First-principles data

Task: estimate the r2SCAN result for La2CuPtO6 (P21/c).
Answer: net spin moment 0.10 μB per atom